DFT results

Sr2Zn4AlGe3 in P-4m2, tetragonal by r2SCAN (remark: metallic, and in good metals electrons carry most of the heat) -> bulk-to-shear modulus ratio 1.78, compressional wave velocity 4.48 km/s, shear wave velocity 2.54 km/s, Debye sound velocity vD 2.83 km/s, ΘD 309 K, minimum phonon thermal conductivity 0.72 W/(m·K)
Fe2Ge in P-3m1, trigonal by r2SCAN -> Fermi-level density of states 0.60 per eV per atom
YIr2Al3 in P6/mmm, hexagonal by r2SCAN -> number of 4d electrons per yttrium atom in filled states 2.1, occupied Y 4d band center relative to the Fermi level -2.29 eV, number of 5d electrons per iridium atom in filled states 8.2, occupied Ir 5d band center relative to the Fermi level -2.95 eV, number of 3p electrons per aluminum atom in filled states 2.2, occupied Al 3p band center relative to the Fermi level -3.97 eV
α-Ca(BH4)2 in Fddd, orthorhombic by r2SCAN -> number of 2p electrons per boron atom in filled states 2.8, B 2p-band center vs. VBM (occupied states) -1.21 eV, number of 1s electrons per hydrogen atom in filled states 1.0, H 1s-band center vs. VBM (occupied states) -2.38 eV
NaCuMg2F8 in Cmmm by r2SCAN -> shortest Cu–F distance 1.88 angstrom, shortest Mg–F distance 1.96 angstrom, shortest Na–F distance 2.11 angstrom
Rh3Si7 in Im-3m, cubic by r2SCAN -> fraction of incident sunlight absorbed by an opaque specimen 51 %, T_vis of a 10 nm film 19 %, ⟨ε2^inter⟩ (800–2500 nm) 9.5
Cs2PbCdF6 in Fm-3m by r2SCAN -> shortest Cd–F distance 2.23 angstrom, shortest Pb–F distance 2.42 angstrom, shortest Cs–F distance 3.29 angstrom
K2LiUTe4 in P2/m, monoclinic by HSE06 -> calculated bandgap energy 1.03 eV
CsNaPo in P4/nmm, tetragonal by r2SCAN shifted to the HSE06 gap with spin–orbit coupling -> long-wavelength refractive index 2.24, ε∞ 5.00, n at 589 nm 2.51, birefringence Δn at long wavelengths 0.006, optical anisotropy Δn (589 nm) 0.032, optical absorption edge at 1 μm⁻¹ (direct transitions only) 1.67 eV
Ce2VZnAs2O2 in P-4m2 by r2SCAN -> net spin moment 0.62 Bohr magnetons per atom
Y5PdTe4 in I4/m by r2SCAN+rVV10 -> mean net atomic charge of Y from Bader analysis 1.68 e, mean net atomic charge of Pd from Bader analysis -2.44 e, mean net atomic charge of Te from Bader analysis -1.49 e
TiIr in Cmcm by r2SCAN -> formation enthalpy -0.95 eV per atom